Simulation summary

When a two-dimensional crystal of SnSe (stannous selenide) is calculated with HSE06@PBE, the calculated E_gap is 1.4 eV.
We ran HSE06@PBE on tetragonal CaGeCl4 in P4/nmm, No. 129 and found that its calculated E_gap is 4.1 eV.
We ran LDA (VWN) on trigonal hafnium tantalum carbide HfTa2C3 in P-3m1, No. 164 and found that its calculated E_gap is 0.0 eV.
When a two-dimensional crystal of ordered GaSe0.5S0.5 is calculated with revPBE+D3(BJ), the calculated E_gap is 2.4 eV.